Computed values

Task: estimate the r²SCAN+rVV10//rev-vdW-DF2 result for the reaction Ni(EtCp)2(g) + 37 O3(g) → Ni(s) + 14 CO2(g) + 37 O2(g) + 9 H2O(g) (remark: this method missed its lab check, putting depositions too far uphill).
Answer: ΔE_elec of reaction -142.77 eV, free energy of reaction, ΔGr, at 200 °C and a partial pressure of 1 bar for each gas -157.20 eV, free energy of reaction, ΔGr, at 300 °C and a partial pressure of 1 bar for each gas -160.34 eV and free energy of reaction, ΔGr, at 400 °C and a partial pressure of 1 bar for each gas -163.40 eV

Task: estimate the r²SCAN+rVV10//rev-vdW-DF2 result for the reaction Ti(N(CH3)2)3Cp(g) + 2 SiH3CH3(g) → TiSi2(s) + 3 CH3NCH2(g) + 7/3 CH3CCH(g) + 16/3 H2(g) (remark: this method missed its lab check, putting depositions too far uphill).
Answer: ΔE_elec of reaction 9.64 eV, free energy of reaction, ΔGr, at 200 °C and a partial pressure of 1 bar for each gas 3.61 eV, free energy of reaction, ΔGr, at 300 °C and a partial pressure of 1 bar for each gas 2.55 eV and free energy of reaction, ΔGr, at 400 °C and a partial pressure of 1 bar for each gas 1.48 eV

Task: estimate the optB88-vdW//rev-vdW-DF2 result for the reaction WOCl4(g) + 3 HCOOH(g) → W(s) + 3 CO2(g) + 4 HCl(g) + H2O(g) (remark: this method missed its lab check, putting depositions too far uphill).
Answer: ΔE_elec of reaction 1.61 eV, free energy of reaction, ΔGr, at 200 °C and a partial pressure of 1 bar for each gas -1.17 eV, free energy of reaction, ΔGr, at 300 °C and a partial pressure of 1 bar for each gas -1.67 eV and free energy of reaction, ΔGr, at 400 °C and a partial pressure of 1 bar for each gas -2.18 eV

Task: estimate the optB88-vdW//rev-vdW-DF2 result for the reaction Rh(hfac)(CO)2(g) + 5/2 H2(g) + 5 O2(g) → Rh(s) + 7 CO2(g) + 6 HF(g) (hfac: hexafluoroacetylacetonate) (remark: this method missed its lab check, putting depositions too far uphill).
Answer: ΔE_elec of reaction -24.32 eV, free energy of reaction, ΔGr, at 200 °C and a partial pressure of 1 bar for each gas -27.06 eV, free energy of reaction, ΔGr, at 300 °C and a partial pressure of 1 bar for each gas -27.69 eV and free energy of reaction, ΔGr, at 400 °C and a partial pressure of 1 bar for each gas -28.33 eV

Task: estimate the optB88-vdW//rev-vdW-DF2 result for the reaction Al(CH3CH(CH2)CH3)3(g) + 1/3 [CuCl]3(g) → Cu(s) + Al(CH3CH(CH2)CH3)2Cl(g) + CH3C(CH2)CH3(g) + 1/2 H2(g) (remark: this method missed its lab check, putting depositions too far uphill).
Answer: ΔE_elec of reaction -0.71 eV, free energy of reaction, ΔGr, at 200 °C and a partial pressure of 1 bar for each gas -1.68 eV, free energy of reaction, ΔGr, at 300 °C and a partial pressure of 1 bar for each gas -1.85 eV and free energy of reaction, ΔGr, at 400 °C and a partial pressure of 1 bar for each gas -2.03 eV

Task: estimate the optB88-vdW//rev-vdW-DF2 result for the net deposition reaction ZrCl4 (g) + 6 SiHCl3 (g) -> ZrSi2 (s) + 4 SiCl4 (g) + 6 HCl (g) (remark: this method missed its lab check, putting depositions too far uphill).
Answer: ΔE_elec of reaction 5.60 eV, free energy of reaction, ΔGr, at 200 °C and a partial pressure of 1 bar for each gas 4.15 eV, free energy of reaction, ΔGr, at 300 °C and a partial pressure of 1 bar for each gas 3.87 eV and free energy of reaction, ΔGr, at 400 °C and a partial pressure of 1 bar for each gas 3.58 eV